Simulation summary

With DFT-LDA, we obtain for BAlAsSb in #160 a formation energy from the elements of 0.33 eV atom⁻¹.

With DFT-LDA, we obtain for MgZnO2 in P3m1 a formation energy from the elements of -2.36 eV atom⁻¹.

Calculations on CuSe2NbO7 in #63 with DFT-LDA (remark: doubtful: it includes the strain energy of another functional's geometry) yield a formation energy from the elements of -1.51 eV atom⁻¹.

With r2SCAN meta-GGA, we obtain for the Ag-Au-In compound AgAu2In in #216 a formation energy from the elements of -0.10 eV atom⁻¹.